{"compound": "Zr₄N₄BrClI₂", "space_group": "Aem2, #39", "method": "PET-OMat-S+D3(BJ) (machine-learned potential)", "cell volume per atom [Å3/atom]": 22.7}
{"compound": "ZrNH", "space_group": "P42/mmc", "method": "OFR2", "cell volume per atom [Å3/atom]": 10.4}